Computed values

the aqueous cleavage of the Hf-O bond of Hf(OH)3-OTi(OH)3 (a cluster model of doped or mixed HfO2) by H3PO4 (3 further explicit waters, etchant at 1 mol/L, a path on which the metal first binds the new group) was studied in r2SCAN-D4/SMD//B3LYP-D4 (remark: this method missed its lab check; the change with temperature is unreliable; the metal has fewer neighbors than in many solids, so may react far more easily than its film; the metal may hold too few waters; ωB97M-V's barriers on metals are below measured ones; forms with a further bridge, which can be much lower, were left out), where its log10 of the pseudo-first-order Eyring rate constant per bond in s⁻¹ at 80 °C and 1 mol/L etchant equals 1.4 and its log10 of the pseudo-first-order Eyring rate constant per bond in s⁻¹ at 160 °C and 1 mol/L etchant equals 3.3.

HF/H3O⁺-mediated cleavage of the Hf–N bond in aqueous solution (oxidised hafnium nitride surface modelled as a Hf(OH)3-NHHf(OH)3 cluster) (3 extra explicit H2O, [preassociated etchant] = 1 M, via initial coordination of the entering group to the metal) was studied in ωB97M-V/C-PCM//B3LYP-D4 (remark: this method missed its lab check; the change with temperature is unreliable; rough, as its top isn't a saddle; the metal has fewer neighbors than in many solids, so may react far more easily than its film; the metal may hold too few waters; ωB97M-V's barriers on metals are below measured ones; forms with a further bridge, which can be much lower, were left out), where its decadic logarithm of the Eyring–Polanyi rate per bond in s⁻¹ at 80 °C with the pre-formed etchant complex at 1 mol dm⁻³ equals 1.2.

the cleavage of the Ge–O bond by HCl in water for the GeF3-OSiH3 cluster model of oxidized SiGe (3 additional explicit water molecules, 1 M preassociated etchant, associative pathway) was studied in r2SCAN-D4/SMD//B3LYP-D4 (remark: this method missed its lab check; the change with temperature is unreliable), where its decadic logarithm of the Eyring–Polanyi rate per bond in s⁻¹ at 80 °C with the pre-formed etchant complex at 1 mol dm⁻³ equals 6.6.

the aqueous cleavage of the Si-O bond of Si(OSi(OH)3)F2-OSi(OH)3 (a cluster model of SiO2) by F⁻ (3 additional explicit water molecules, 1 M etchant, associative mechanism) was studied in PBE0-D3(BJ)/SMD//B3LYP-D4 (remark: this method missed its lab check; the change with temperature is unreliable), where its log10 of the pseudo-first-order Eyring rate constant per bond in s⁻¹ at 80 °C and 1 mol/L etchant equals 4.5.

acid hydrolysis of the Si–C bond in the low-k organosilicate cluster model SiF3-CH3 by aqueous H3O⁺ (4 additional explicit water molecules, 1 M etchant, associative mechanism) was studied in PBE0-D3(BJ)/SMD//B3LYP-D4 (remark: this method missed its lab check; the change with temperature is unreliable; probably too high, as the hydronium must stay beside the bond), where its log10 of the pseudo-first-order Eyring rate constant per bond in s⁻¹ at 80 °C and 1 mol/L etchant equals -13.2 and its log10 of the pseudo-first-order Eyring rate constant per bond in s⁻¹ at 160 °C and 1 mol/L etchant equals -10.2.

Within r2SCAN-D4/SMD//B3LYP-D4, the oxidation of the Si-H bond in the SiGe cluster model Si(GeH3)2(OH)-H by aqueous peracetic acid (explicit solvation by 3 extra waters, 1 molar etchant, oxidation in more than one elementary step) (remark: this method missed its lab check; the change with temperature is unreliable) is found to have a log10 of the pseudo-first-order Eyring rate constant per bond in s⁻¹ at 80 °C and 1 mol/L etchant of 2.7.

the Si-O bond-breaking step in wet etching of low-k SiCOH (modeled by the Si(CH3)(OH)2-OH cluster) by aqueous HF2⁻ (3 additional explicit water molecules, 1 M etchant, associative mechanism) was studied in LC-ωPBE-D3(BJ)/SMD//B3LYP-D4 (remark: this method missed its lab check; the change with temperature is unreliable), where its log10 of the pseudo-first-order Eyring rate constant per bond in s⁻¹ at 80 °C and 1 mol/L etchant equals 0.8.

Within LC-ωPBE-D3(BJ)/SMD//B3LYP-D4, the Ge-Si oxidation reaction of Ge(SiH3)2(OH)-SiH3 (a molecular model of SiGe) with aqueous peroxyacetic acid (explicit solvation by 3 extra waters, 1 molar etchant, oxidation in more than one elementary step) (remark: this method missed its lab check; the change with temperature is unreliable; the vibrations don't confirm a saddle; ωB97M-V's barriers for Ge and SiGe are far above those from measured etch rates) is found to have a log10 of the pseudo-first-order Eyring rate constant per bond in s⁻¹ at 80 °C and 1 mol/L etchant of -1.8.

Within ωB97M-V/C-PCM//B3LYP-D4, the aqueous cleavage of the Si-Ge bond of Si(OSiH3)2(GeH3)-GeH3 (a cluster model of SiGe under its native oxide) by OH⁻ (3 further explicit waters, etchant at 1 mol/L, associative path) (remark: this method missed its lab check; the change with temperature is unreliable; ωB97M-V's barriers for Ge and SiGe are far above those from measured etch rates) is found to have a log10 of the pseudo-first-order Eyring rate constant per bond in s⁻¹ at 80 °C and 1 mol/L etchant of 4.2.

the breaking of the Si-O bond in a cluster model of SiO2, Si(OH)3-OSi(OH)3, on reaction with H2SO4 in the aqueous phase (3 additional explicit water molecules, 1 M preassociated etchant, associative pathway) was studied in r2SCAN-D4/SMD//B3LYP-D4 (remark: this method missed its lab check; the change with temperature is unreliable), where its decadic logarithm of the Eyring–Polanyi rate per bond in s⁻¹ at 80 °C with the pre-formed etchant complex at 1 mol dm⁻³ equals 2.9 and its decadic logarithm of the Eyring–Polanyi rate per bond in s⁻¹ at 160 °C with the pre-formed etchant complex at 1 mol dm⁻³ equals 2.7.

Within r2SCAN-D4/SMD//B3LYP-D4, Ge–H bond scission by HF2⁻(aq) in the SiGe model cluster GeH(SiH3)F–H (3 additional explicit water molecules, 1 M etchant, associative mechanism) (remark: this method missed its lab check; the change with temperature is unreliable; ωB97M-V's barriers for Ge and SiGe are far above those from measured etch rates) is found to have a log10 of the pseudo-first-order Eyring rate constant per bond in s⁻¹ at 80 °C and 1 mol/L etchant of -3.1.

the aqueous cleavage of the Si-N bond of Si(OH)2-NH in the ring Si(OH)2NH(SiH2NH)3 (a cluster model of silicon nitride) by HF with H3O⁺ (3 further explicit waters, etchant at 1 mol/L, its parts already together, associative path) was studied in LC-ωPBE-D3(BJ)/SMD//B3LYP-D4 (remark: this method missed its lab check; the change with temperature is unreliable; ωB97M-V's Si-N barriers are far below those from measured etch rates), where its decadic logarithm of the Eyring–Polanyi rate per bond in s⁻¹ at 80 °C with the pre-formed etchant complex at 1 mol dm⁻³ equals 7.0.